Simulation summary

At the r²SCAN level, Ag2CdSnS2Se2 (space group Fmm2, #42) shows an a-axis lattice constant of 8.201 Å, a b-axis length of 8.413 Å, a c of 12.16 Å, a calculated density of 5.293 g cm⁻³ and an average nearest-neighbor distance of 2.506 Å. According to GGA-PBEsol, Ni3In2Au (space group P6/mmm, #191) has a frequency of the lowest Γ-point optical mode (negative values denote imaginary frequencies) of 28.93 cm⁻¹, a phonon-limited basal-plane resistivity at room temperature of 19.41 uOhm cm, a phonon resistivity ρph parallel to c at room temperature of 12.75 uOhm cm, an electron-phonon coupling constant λ of 0.404 and a 300 K electron mean free path of 6.609 nm.